Sb on Si's site near the interface of nitrided SiO2 on the polar faces of 4H-SiC, 3.1 Å into the 4H-SiC from interface 1, the Si face, (0001), of 4H-SiC against nitrided SiO2; TASK (remark: one site in one model; the same calculation in HSE06 missed its lab check); thermodynamic charge-state transition energy (+1/0) measured from the valence band top of 4H-SiC: 2.66 eV; thermodynamic charge-state transition energy (0/-1) measured from the valence band top of 4H-SiC: 2.70 eV